HSE06//r2SCAN+rVV10 run on initially bare GaN(10-10), after adsorbing 6.1 F per nm², reaction F(g) → F(surface), 0.99 nm² cell (remark: not checked against measurements; a rebuilt layer, which a real surface needn't reach) finished: mean energy of reaction for building up this coverage from zero = -3.95 eV
transition-state theory on ωB97M-V//PBE0-D3(BJ) run on gas-phase reaction ZnH(OEt) → ZnH(OH) + C2H4 (remark: not checked against measurements) finished: log10 of the first-order rate coefficient at the high-pressure limit, in s⁻¹, at 200 °C = -14.7, log10 of the first-order rate coefficient at the high-pressure limit, in s⁻¹, at 300 °C = -9.8, log10 of the first-order rate coefficient at the high-pressure limit, in s⁻¹, at 400 °C = -6.2
HSE06-D3(BJ)//r2SCAN+rVV10 run on adsorbate-free β-Si3N4(10-10), etch step SOCl2(g) → Cl (on 1 Si) + SOCl (on 1 N), with the surface's N-Si parted (SOCl2 breaking its S-Cl bond), A_cell = 1.32 nm² finished: theoretical pre-reaction bandgap of the thin slab with surface states = 2.73 eV, highest occupied level of the slab relative to the vacuum level before reaction = -5.69 eV, slab conduction band minimum (CBM) including surface states, relative to vacuum, before reaction = -2.96 eV, theoretical thin-slab band gap including surface states with the products adsorbed = 2.82 eV
optB88-vdW//rev-vdW-DF2 run on reaction Mo((CH3)3CN)(N(CH3)2)2* → Mo(N(CH3)2)2* + (CH3)3CN* on Mo(321) (remark: this method puts whole depositions too far uphill) finished: surface reaction energy ΔE, each adsorbate in its own cell = -0.76 eV
r2SCAN+rVV10 run on single Au atom on S-deficient freestanding monolayer 1T-SnS2, with a closest pair of S atoms removed from the top and bottom surfaces (remark: not checked against measurements; leaving the opening costs more) finished: permeation barrier across the sheet, referenced to the landing site = 0.88 eV
r2SCAN+rVV10 run on In(CH3)3 adsorbate on the bare Ru(0001) surface, coverage 0.99 per nm², reacted: split into InCH3 (on Ru) and 2 × CH3 (on Ru), 2 In-C bonds opened finished: Σq_Bader over the original adsorbate atoms = -0.32 e, work function shift upon adsorption = -1.01 eV
optB88-vdW//r2SCAN+rVV10 run on amorphous TiO2 with 4.1 OH per nm², reaction MoO2(acac)2 → MoO2(acac)* + acac* (MoO2(acac)2 = bis(acetylacetonato)dioxomolybdenum), 1.46 nm² cell (remark: r2SCAN+rVV10 missed its lab check on barriers; a higher saddle may lie on the way; an unconfirmed saddle; one patch of a glass that a learned potential made) finished: apparent barrier (transition state vs. separated reactants) = -1.16 eV
r2SCAN+rVV10 run on vacancy-compensated Pb-doped Pca2₁ ZrO2, Pb on 9.38% of cation sites and vacancies on 4.69% of O sites, σ = 0, single SQS configuration, Zr29Pb3O61 finished: ⟨Z*⟩ of Pb = 3.39 e, ⟨Z*⟩ of Zr = 5.37 e, ⟨Z*⟩ of O = -2.72 e
r2SCAN-D4//ωB97X-D3(BJ) run on gas-phase DEA channel HCOOH + e⁻ → HCO⁻ + OH, parent molecule: formic acid (remark: not checked against measurements) finished: thermochemical onset at 0 K = 4.32 eV
scalar-relativistic Hartree-Fock run on neutral B atom interacting with a neutral Lu atom in vacuum, lowest-energy electronic solution found, classical scattering integral over the repulsive part of the pair potential, energy as ECM (remark: not checked against measurements) finished: momentum transfer cross-section σmt at a collision energy of 100 eV = 2.52 Å², momentum transfer cross-section σmt at a collision energy of 300 eV = 1.45 Å², momentum transfer cross-section σmt at a collision energy of 1000 eV = 0.692 Å², momentum transfer cross-section σmt at a collision energy of 3000 eV = 0.315 Å²
ωB97M-V/C-PCM//B3LYP-D4 run on aqueous cleavage of the Si-O bond of Si(OSi(OH)3)(OH)2-OSi(OH)3 (a cluster model of SiO2) by HF2⁻, plus 3 explicit H2O, etchant conc. 1 M, proceeding associatively (remark: this method missed its lab check; the change with temperature is unreliable) finished: per-bond log10 TST rate (rate in s⁻¹) for 1 M etchant at T = 80 °C = 6.0
DD-PBE0 + transition-state theory with r2SCAN prefactors run on oxygen vacancy in amorphous InGaZnO4 (cooling rate 3 K/ps), N = 168 atoms, sample 1 (remark: a learned potential made the glass; not checked against measurements; the highest saddle's energy is only estimated) finished: log₁₀(D / cm² s⁻¹) in charge state +2 at 100 °C = -22.1, log₁₀(D / cm² s⁻¹) in charge state +2 at 200 °C = -17.5, log₁₀(D / cm² s⁻¹) in charge state +2 at 300 °C = -14.5, log₁₀(D / cm² s⁻¹) in charge state +2 at 400 °C = -12.4
DFT (r2SCAN) run on yttrium aluminum garnet (YAG), C_i center finished: QTAIM charge of the C atom with the defect in the +4 charge state = 2.34 e, QTAIM charge of the C atom with the defect in the +2 charge state = 1.11 e, QTAIM charge of the C atom with the defect in the +1 charge state = 0.37 e, QTAIM charge of the C atom with the defect in the -1 charge state = -0.98 e, QTAIM charge of the C atom with the defect in the -2 charge state = -1.53 e
HSE06-D3(BJ)//r2SCAN+rVV10 run on otherwise H-covered Si (001)-2×1 surface with +3.0% in-plane lattice strain, reaction Cl* + H* → HCl(g) (recombinative desorption) at neighbouring atoms of two dimers in one row (Si-Cl and Si-H), in-plane supercell area 2.51 nm² (remark: not checked against measurements) finished: ΔE_rxn (separated products) = 3.10 eV, reaction energy to the adsorbed products, before desorption = 2.83 eV, E_des (product) = 0.26 eV
ωB97M-V without VV10//ωB97X-D3(BJ) run on gaseous BMeI, name: iodo(methyl)boron finished: permanent electric dipole moment = 1.40 D
r2SCAN+rVV10 run on initially bare bixbyite-type Y2O3(111) after O → 2 Cl exchange at 4.6 O sites per nm², 1.94 nm² slab cell (remark: a rebuilt layer, which a real surface needn't reach) finished: vacuum-referenced VBM of the slab's upper half = -7.57 eV, LUMO level of the upper half of the slab relative to vacuum = -3.14 eV
HSE06 on r2SCAN geometries run on an extra Mo atom in amorphous GeSe2, charge +1, Fermi level at mid-gap, mean over cells' lowest sites (remark: not checked against measurements; a learned potential made the glass; the guest binds to a flaw of the glass in some cells; the glass settled further in some cells) finished: insertion energy relative to an isolated Mo atom = -5.10 eV
hybrid DFT (HSE06) run on vacant O site in amorphous In–Ga–Zn oxide (In:Ga:Zn = 2:1:2), 3 sites averaged, 2 In and 2 Zn around the O site, EF at the conduction band minimum, chemical potential referenced to ½O2 (remark: a learned potential made the glass; not checked against measurements; some of its traps are shallow in r2SCAN, and may ionise in a larger cell) finished: formation energy of the defect in the 0 charge state = 3.51 eV
DFT (r2SCAN) run on m-zirconia, nearest-neighbor Ge_Zr–O_i pair, defect charge +2, O site with CN = 3, host d(O–Zr) = 2.05–2.16 Å (remark: such values missed their lab check) finished: O 1s EB(defective) − EB(pristine) in the initial-state picture for an atom 1.4 Å from the defect centre = 2.34 eV, O 1s EB(defective) − EB(pristine) in the initial-state picture for an atom 1.8 Å from the defect centre = 2.78 eV, O 1s EB(defective) − EB(pristine) in the initial-state picture for an atom 2.0 Å from the defect centre = 0.99 eV, O 1s EB(defective) − EB(pristine) in the initial-state picture for an atom 2.1 Å from the defect centre = 3.02 eV, O 1s EB(defective) − EB(pristine) in the initial-state picture for an atom 2.2 Å from the defect centre = 0.98 eV, O 1s EB(defective) − EB(pristine) in the initial-state picture for an atom 2.8 Å from the defect centre = 0.66 eV
r2SCAN with semicore states run on amorphous In-Zn oxide (In:Zn = 1:1), O atom (bonded to 1 In and 3 Zn at 1.90 to 2.17 Å), defect-free, quenched sample 1 (remark: such values missed their lab check; a learned potential made the glass) finished: ¹⁷O quadrupolar coupling constant C_Q = -1.74 MHz
RPBE//r2SCAN+rVV10 run on bare Si(001)-2×1 slab with Ge substituted for all Si in the three topmost layers, reaction SiH2Cl2(g) → SiH2Cl* + Cl* (dissociative adsorption; the two halves go to facing atoms of two dimer rows) at whichever two nearby dimer atoms give the lowest path (bare Ge and bare Ge), in-plane supercell area 2.36 nm² (remark: not checked against measurements) finished: adsorption energy prior to reaction, negative for binding = 0.19 eV, E(product) − E(separated reactants) = -0.28 eV
DD-RSH-CAM run on zinc-blende BP [F-43m], As on P's site finished: only stable charge state = 0.00 e
ωB97X-D3(BJ) run on gaseous W(OH)2⁺, quartet, cation of: dihydroxotungsten finished: zero-point vibrational energy = 0.739 eV, lowest normal-mode frequency (harmonic) = 42 cm^-1, highest ν_harm = 3874 cm^-1
LAK run on B27 titanium monosilicide, structure optimized with r2SCAN, axes chosen so that a > c > b finished: ballistic conductance per unit area across the (001) plane = 0.224 ×10¹⁵ S/m², ballistic conductance per unit area across the (100) plane = 0.230 ×10¹⁵ S/m², ballistic conductance per unit area across the (010) plane = 0.246 ×10¹⁵ S/m², ballistic conductance per unit area across the (110) plane = 0.240 ×10¹⁵ S/m², ballistic conductance per unit area across the (101) plane = 0.232 ×10¹⁵ S/m², ballistic conductance per unit area across the (011) plane = 0.243 ×10¹⁵ S/m²
ωB97M-V//ωB97X-D3(BJ) run on gas-phase dissociative electron attachment e⁻ + TiCpF → TiCp + F⁻ (remark: not checked against measurements; a ground state's spin is unsure) finished: thermochemical onset at 0 K = 3.42 eV
DFT (r2SCAN) run on amorphous In-Ga-Zn-O (In:Ga:Zn = 3:1:1), In atom (with a share of the trapped electrons; neighbours O at 2.24, 2.31, 2.34, 2.36 and 2.47 Å; nearest metal Zn at 3.04 Å; 3.02 Å from the defect) at interstitial H (charge -1; as a hydroxyl; nearest metals In at 2.7 Å, In at 2.7 Å, In at 3.0 Å, In at 3.3 Å and In at 3.5 Å) (remark: such values missed their lab check, which had only other elements; a learned potential made the glass; it may ionize in a larger cell; metals trap two of the electrons, and in HSE06 such forms are almost never as stable as charge +1) finished: ¹¹⁵In quadrupolar coupling constant C_Q = -162 MHz, η (EFG) = 0.82
DFT (LDA) run on orthorhombic antipolar HfO2 (space group No. 61, Pbca) containing calcium on 3.12% of its cation sites and charge-balancing oxygen vacancies on 1.56% of its O sites, in-plane cell vectors of the polar phase's (001) plane scaled by -1% biaxial strain, own orientation of lowest energy, one special quasi-random Hf31CaO63 cell (remark: not checked against measurements) finished: energy above the polar Pca2_1 film = -20.9 meV per formula unit
optB88-vdW//rev-vdW-DF2 run on CH3OH adsorbed on Rh(111) precovered with 7.0 Cl per nm², 1.01 nm² cell (remark: the same calculation in rev-vdW-DF2 missed its lab check on clean surfaces) finished: adsorption energy E_ads (negative = bound) = -0.55 eV, adsorption energy penalty vs. the clean surface (positive = weaker binding) = 0.14 eV
transition-state theory on optB88-vdW//r2SCAN+rVV10 run on pristine (100) surface of TiN, reaction Ru(tmm)(CO)3 → Ru(tmm)(CO)2* + CO* (Ru(tmm)(CO)3 = tricarbonyl(trimethylenemethane)ruthenium) at a full inhibitor layer of ethanethiol (bound by EtSH → C2H5S* + ½ H2; 5.0 per nm²), A = 1.78 nm², P = 10 Pa (remark: not checked against measurements; a higher saddle may lie on the way; from a constrained structure, not a true saddle; its electronic state is in doubt; the product can fall back, so it assumes a further step that takes 1 s; with estimated vibrations) finished: log₁₀ of the net reaction rate per surface site (s⁻¹) at 150 °C, side reactions ignored = -24.4, log₁₀ of the net reaction rate per surface site (s⁻¹) at 250 °C, side reactions ignored = -22.4, log₁₀ of the net reaction rate per surface site (s⁻¹) at 350 °C, side reactions ignored = -20.9
CCSD(T)//PBE0-D3(BJ) run on gas-phase reaction Ni(CH2CHCH2)Cp → NiHCp + CH2CCH2 (remark: the same calculation in ωB97M-V missed its lab check on main-group barriers; the saddle lies below the separated products; a large T1 diagnostic; a bond opens before this saddle, over an unknown barrier; the products need a change of spin) finished: activation enthalpy ΔH‡ at 298 K, one step = 144.7 kJ mol⁻¹
ωB97M-V without VV10//ωB97X-D3(BJ) run on gaseous SiF3(OCH2CF3), name: trifluoro(2,2,2-trifluoroethoxy)silane (remark: not checked against measurements) finished: average static electronic dipole polarizability = 7.76 Å3
scalar-relativistic MP2 run on neutral Y atom interacting with a neutral Pt atom in vacuum, pair energy minus the sum of the isolated-atom energies, lowest state found (remark: not checked against measurements) finished: interatomic potential energy U(r) at r = 0.35 Å = 10279.5 eV, interatomic potential energy U(r) at r = 0.4 Å = 7077.1 eV, interatomic potential energy U(r) at r = 0.8 Å = 652.0 eV, interatomic potential energy U(r) at r = 0.9 Å = 391.9 eV, interatomic potential energy U(r) at r = 1 Å = 237.5 eV